When rhombohedral GeSiCSn (space group R3m, rhombohedral) (+2% axial strain in the [0001] direction) is calculated with PBE, the DOS within ~0.2 eV of EF is 0.060 states/eV per atom, the strain-induced change in total energy is 4.404 meV per atom and the uniaxial tensile stress (negative in compression) is 3.743 GPa.
When orthorhombic Hg₂TeSe (space group Fmmm, orthorhombic) is calculated with PBE, the DOS within ~0.2 eV of EF is 0.486 states/eV per atom.
When tetragonal niobium diarsenide (NbAs₂) (space group I4/mmm, tetragonal) (with the lattice vectors of WAs₂) is calculated with PBE+D3(BJ), the DOS within ~0.2 eV of EF is 0.757 states/eV per atom and the Fermi velocity averaged over the Fermi surface is 4.652 10⁵ m/s.
We ran r2SCAN on monoclinic TaMo₇ (space group P2/m, monoclinic) and found that its DOS within ~0.2 eV of EF is 0.519 states/eV per atom.